DFT results

Zn<sub>5</sub>Cu<sub>2</sub>Rh in C2/m, monoclinic, neutral Rh antisite on the Zn site (next to 4 Cu, 2 Rh and 6 Zn), 32-atom supercell, referenced to the pure elements
functional: r²SCAN+D3(BJ)-ATM
remark: doubtful
formation energy: 0.03 eV